H-transfer step from adsorbed CH₂CH(CH₂)O to the Ir(111) surface, CH₂CH(CH₂)O* → CH₂CH(CH)O* + H* | harmonic transition-state theory on optB88-vdW//rev-vdW-DF2 (remark: the same calculation in rev-vdW-DF2 missed its lab check on barriers) | log10 of the forward rate constant in s⁻¹ (200 °C) 4.6 | log10 of the forward rate constant in s⁻¹ (300 °C) 6.1 | log10 of the forward rate constant in s⁻¹ (400 °C) 7.2 | log10 of the backward rate constant in s⁻¹ (300 °C, per site at unit coverages) 9.0
zinc-blende GeSi (space group F-43m, No. 216), platinum substitutional on germanium, ordered cell, neutral defect | PBEsol (partly with r2SCAN force constants) + T-matrix and Boltzmann transport (remark: the same calculation in r2SCAN missed its lab check; rough, as its electronic state depends on the k-points; the real, disordered material conducts heat much less well; rough, as an atom is too loosely held to be harmonic; the force constants are rough) | threshold defect concentration (lowering the lattice thermal conductivity at 300 K by 10%) 4.6e+17 cm⁻³ | threshold defect concentration (lowering the lattice thermal conductivity at 300 K by 50%) 1.1e+19 cm⁻³
the reaction Ru(tmm)(CO)2* → Ru(tmm)(CO)* + CO* on Al-terminated RuAl(100), tmm: trimethylenemethane | harmonic transition-state theory on RPBE//rev-vdW-DF2 (remark: the barrier may be far too high, as the path may not begin at the reactant's lowest pose) | log10 of the backward rate constant in s⁻¹ (300 °C, per site at unit coverages) 6.4
amorphous SiO₂ bearing 2.1 trimethylsiloxy groups and 2.1 OH groups per nm², etch step (*O)3Si(OH) + H2O(g) → (*O)2Si(OH)2 + *OH (H2O breaking the Si-O back bond), reacting Si initially has O nearest neighbors at 1.60, 1.61, 1.62 and 1.65 Å and loses its bond to the one at 1.65 Å, 1.45 nm² cell | rev-vdW-DF2//r2SCAN+rVV10 (remark: r2SCAN+rVV10 missed its lab check on barriers; a higher saddle may lie on the way; one patch of a glass that a learned potential made; one site of one small amorphous model) | activation barrier (from the adsorbed state) 1.45 eV | transition-state energy (relative to the separated reactants) 0.95 eV | reverse barrier 1.01 eV